Calculated properties

[DFT-r2SCAN] iron copper germanide FeCuGe (space group P4/nmm): iron site moment = 2.55 Bohr magnetons, germanium site moment = -0.08 Bohr magnetons
[DFT-r2SCAN] La-Pt-Sn compound La2PtSn (space group Amm2): Sn 5s orbital occupancy per atom = 1.3, mean energy of the filled tin 5s states measured from the Fermi level = -7.17 eV, Sn 5p orbital occupancy per atom = 2.9, mean energy of the filled tin 5p states measured from the Fermi level = -1.73 eV
[DFT-r2SCAN] Rh-Pd compound Rh3Pd (space group P4/mmm): plasma energy ħω_p = 7.25 eV, Fermi-surface rms average of vF = 4.38 ×10⁵ m/s, resistivity–mean free path product (ρλ) = 4.57 ×10⁻¹⁶ Ω m², minimum plasma frequency = 6.64 eV, highest plasma frequency ωp in any direction = 7.54 eV, ρλ along the most favorable axis = 4.22 ×10⁻¹⁶ Ω m²
[DFT-r2SCAN] dysprosium titanium germanide DyTiGe (space group P4/nmm): Ge 4p orbital occupancy per atom = 3.3, mean energy of the filled germanium 4p states measured from the Fermi level = -2.40 eV
[DFT-r2SCAN] La-Rh-Sn compound La3Rh4Sn4 (space group I-43m): La 5d orbital occupancy per atom = 2.1, mean energy of the filled lanthanum 5d states measured from the Fermi level = -2.35 eV, La 4f orbital occupancy per atom = 0.2, mean energy of the filled lanthanum 4f states measured from the Fermi level = -1.79 eV, Rh 4d orbital occupancy per atom = 8.4, mean energy of the filled rhodium 4d states measured from the Fermi level = -2.83 eV
[DFT-r2SCAN] AlLiOS (space group Pmc2_1): electron density-of-states effective mass = 0.40 mₑ, effective conduction band density of states (300 K) = 6.4e+18 cm⁻³, ΔE to next CB = 0.68 eV, hole effective mass mp* = 1.2 mₑ, hole DOS effective mass = 1.9 mₑ, effective density of states for holes at T = 300 K = 6.7e+19 cm⁻³
[DFT-r2SCAN] zirconium iron antimonide Zr2FeSb (space group P2_1/m): mean combined spin moment of each Fe atom and the polarization it induces = 1.35 Bohr magnetons
[DFT-r2SCAN] calcium nickel tin antimonide Ca2Ni4SnSb3 (space group P-4m2): real part of the dielectric function at 633 nm = -2.5, ε2 at 633 nm = 9.4
[r²SCAN+U] indium chromium fluoride In2CrF6 (space group P-1): electron density-of-states effective mass = 1.1 mₑ, effective conduction band density of states (300 K) = 2.8e+19 cm⁻³, E(next same-spin CB) − E(lowest CB) = 0.33 eV, hole effective mass mp* = 9.4 mₑ, hole DOS effective mass = 10 mₑ, effective density of states for holes at T = 300 K = 8.1e+20 cm⁻³
[r²SCAN+U+rVV10 shifted to the HSE06 gap] cesium potassium molybdenum bromide CsKMoBr6 (space group P312): theoretical blueshift of the absorption onset from the bandgap = 0.10 eV, photon energy at which the direct absorption coefficient reaches 10 μm⁻¹ = 2.14 eV, ideal solar cell efficiency for a 0.5 μm thick absorber with direct absorption only = 23.7 %
[DFT-r2SCAN] Ti-Nb-Sn compound TiNbSn (space group I4/mmm): volume per atom = 19.5 Å³/atom
[DFT-r2SCAN] Mo-Rh-Pt compound MoRh2Pt (space group Ama2): 450 nm reflectance = 71 %, 550 nm reflectance = 66 %, 633 nm reflectance = 65 %, 650 nm reflectance = 65 %
[DFT-r2SCAN] Ta-Pd-Pt compound TaPd2Pt4 (space group C2/m): bare intraband plasma frequency ħω_p = 3.56 eV, minimum unscreened plasma energy over polarizations = 2.82 eV, plasmonic quality factor −ε1/ε2 at 633 nm = 0.14, αs (opaque sample) = 35 %, luminous transmittance T_lum for a 10 nm thin film = 16 %, spectral width of the hyperbolic regime = 0.00 eV
[DFT-HSE06] AcCrGeO6 (space group P-31c): theoretical minimum direct band gap = 2.37 eV, theoretical energy gap including spin-orbit interaction = 2.36 eV
[r²SCAN+rVV10] UHTe2 (space group R3m): minimum uranium–hydrogen bond distance d_min = 2.27 Å, minimum uranium–tellurium bond distance d_min = 3.05 Å
[r²SCAN+rVV10] Sb(SH)S (space group Pnma): minimum hydrogen–sulfur bond distance d_min = 1.35 Å, minimum antimony–sulfur bond distance d_min = 2.46 Å